DFT results

Within r²SCAN on r²SCAN+rVV10 geometries, a surface Cl atom (bonded to Zn of the adsorbate; 0.8 Å below the adsorbate-free surface's top heavy atom) beside reacted ZnEt2 (split into C2H5ClZn (with Cl from the slab, on Cl) and C2H5 (on Ge)) on Si0.5Ge0.5(100)-(2×1):Cl with one Cl per dimer atom (coverage 0.82 × 10¹⁴ cm⁻²) (remark: one random arrangement of the alloy; other products may be lower) is found to have a Bader charge of Cl (ground state) of -0.65 e and a Bader charge of Cl (with the core hole, counting its charge) of 0.00 e. Within r²SCAN, one chlorine atom introduced into the amorphous W2N structure (in one cell, at the most stable site, with nearby atoms W 2.54, W 2.56, W 2.63, N 2.79, N 2.82, W 3.00, W 3.13, W 3.17 Å away) (remark: a most stable site has a host atom moved to another place, and a lower one may have been missed; a learned potential made the glass) is found to have a Bader charge of Cl of -0.66 e, a rough partial volume of Cl of 14.6 Å³ and a largest displacement of a host atom (one of N) of 2.91 Å. A Cl atom (in Cl3Zr; bonded to Zr; accepting an H bond from O; one of 3 alike) of the adsorbed product of the step O-H* + ZrCl4 → O-ZrCl3* + HCl on hydroxylated wurtzite ZnO(10-10) bearing terminal OH, bridging OH and H2O at 3.0, 3.0 and 3.0 per nm² respectively (coverage 0.75 × 10¹⁴ cm⁻²) was studied in r²SCAN on r²SCAN+rVV10 geometries (remark: the product may have lower forms), where its Bader charge of Cl (ground state) equals -0.70 e, its Bader charge of Cl (with the core hole, counting its charge) equals 0.02 e, its adsorbate's gain of Bader electrons with the core hole (which overstates the charge transfer) equals 0.22 and its range of the initial-state Cl 2p3/2 shifts over the like atoms (highest less lowest) equals 0.37 eV. A Cl atom (bonded to 3 Au of the surface) of the adsorbed product of the step SiH2Cl2 → SiH2Cl* + Cl* on bare Au(111) slab (coverage 0.86 × 10¹⁴ cm⁻²) was studied in r²SCAN on r²SCAN+rVV10 geometries (remark: the real surface's full reconstruction is left out; the product may have lower forms), where its Bader charge of Cl (ground state) equals -0.43 e, its Bader charge of Cl (with the core hole, counting its charge) equals 0.02 e and its adsorbate's gain of Bader electrons with the core hole (which overstates the charge transfer) equals 0.59. A Cl atom (in Cl2H2O2V; bonded to V; accepting an H bond from O) of the adsorbed product of the step O-VOCl2* + H2O → O-VCl2(OH)2* (earlier: VOCl3 binds at O-H and loses Cl as HCl) on α-cristobalite SiO2(101) surface with 4.9 single silanol groups per nm² (coverage 0.61 × 10¹⁴ cm⁻²) was studied in r²SCAN on r²SCAN+rVV10 geometries (remark: the product may have lower forms), where its Bader charge of Cl (ground state) equals -0.59 e, its Bader charge of Cl (with the core hole, counting its charge) equals 0.07 e and its adsorbate's gain of Bader electrons with the core hole (which overstates the charge transfer) equals 0.23. Within r²SCAN on r²SCAN+rVV10 geometries, a Cl atom (bonded to Al, and to Si of the surface) of intact adsorbed AlMeCl2 on bare NiSi(010), in the setting Pnma, whose b is the shortest axis (coverage 0.89 per nm²) (remark: the thin slab distorts; the surface is metastable, as it has a lower form; at best metastable, as a reacted form is lower) is found to have a Bader charge of Cl (ground state) of -0.81 e, a Bader charge of Cl (with the core hole, counting its charge) of -0.14 e and an adsorbate's gain of Bader electrons with the core hole (which overstates the charge transfer) of 0.42. Within r²SCAN on r²SCAN+rVV10 geometries, a Cl atom (in ClH2Si; bonded to Si) of the adsorbed product of the step O-H* + SiH2Cl2 → O-SiH2Cl* + HCl on hydroxylated anatase TiO2(001), with 4.7 terminal OH per nm² (coverage 0.78 per nm²) (remark: the real surface's full reconstruction is left out; the product may have lower forms) is found to have a Bader charge of Cl (ground state) of -0.76 e, a Bader charge of Cl (with the core hole, counting its charge) of 0.04 e and an adsorbate's gain of Bader electrons with the core hole (which overstates the charge transfer) of 0.11. Within r²SCAN on r²SCAN+rVV10 geometries, a Cl atom (in Cl3H5HfN3Ti; bonded to Ti; one of 2 alike) of the adsorbed product of the step Hf-N-H* + TiCl4 → Hf-N-TiCl3* + HCl (earlier: HfCl4 binds at N-H and loses Cl as HCl, then NH3 replaces the grafted group's Cl with NH2, releasing HCl (three times)) on (0001)-oriented β-Si3N4 with surface concentrations of 6.0 × 10¹⁴ NH2/cm² and 6.0 × 10¹⁴ NH/cm² (coverage 0.67 × 10¹⁴ cm⁻²) (remark: the product may have lower forms) is found to have a Bader charge of Cl (ground state) of -0.68 e, a Bader charge of Cl (with the core hole, counting its charge) of 0.03 e, an adsorbate's gain of Bader electrons with the core hole (which overstates the charge transfer) of 0.14 and a range of the initial-state Cl 2p3/2 shifts over the like atoms (highest less lowest) of 0.10 eV. Within r²SCAN on r²SCAN+rVV10 geometries, a Cl atom (bonded to Ta; Cl-Ta 2.26 Å; one of 2 alike) of intact adsorbed TaCl5 on fluorinated (-111) face of monoclinic-phase HfO2 carrying 18.3 fluorine atoms per square nanometer (coverage 0.76 × 10¹⁴ cm⁻²) (remark: the surface is metastable, as it has a lower form; partly dissociated, with a bond stretched by over 18%; a bond of the surface opens) is found to have a Bader charge of Cl (ground state) of -0.46 e, a Bader charge of Cl (with the core hole, counting its charge) of 0.14 e, an adsorbate's gain of Bader electrons with the core hole (which overstates the charge transfer) of 0.14 and a range of the initial-state Cl 2p3/2 shifts over the like atoms (highest less lowest) of 0.16 eV. A Cl atom (bonded to Si and Co of the surface) of reacted PCl3 (split into P (on Co and Si), 2 × Cl (on Si) and Cl (on Co and Si)) on bare CoSi2(111), ending in a Si-Co-Si trilayer (coverage 0.91 per nm²) was studied in r²SCAN on r²SCAN+rVV10 geometries (remark: other products may be lower), where its Bader charge of Cl (ground state) equals -0.70 e, its Bader charge of Cl (with the core hole, counting its charge) equals -0.10 e and its adsorbate's gain of Bader electrons with the core hole (which overstates the charge transfer) equals 0.41.